Calculated properties

r²SCAN+rVV10 predicts that KAuS (C2/m, no. 12) has a density of 5.11 g/cm³, an energy above competing phases of 30 meV/atom and a cohesive energy of 3.42 eV/atom.